Simulation summary

At the r²SCAN+U level, TlCrMoF6 [C2/c] shows a nearest-neighbour bond length d(Cr–F) of 2.01 Å, a nearest-neighbour bond length d(Mo–F) of 2.03 Å and a nearest-neighbour bond length d(Tl–F) of 2.72 Å.
At the r2SCAN level, LiSrLaS$_{3}$ [Pnma] shows a nearest-neighbour bond length d(Li–S) of 2.35 Å, a nearest-neighbour bond length d(La–S) of 2.91 Å and a nearest-neighbour bond length d(Sr–S) of 3.02 Å.
At the r2SCAN level, BiO2 [I4/m] shows a nearest-neighbour bond length d(Bi–O) of 2.19 Å.
According to r²SCAN+rVV10, BaAgMgCl6 [C2] has a nearest-neighbour bond length d(Mg–Cl) of 2.43 Å, a nearest-neighbour bond length d(Ag–Cl) of 2.47 Å and a nearest-neighbour bond length d(Ba–Cl) of 3.04 Å.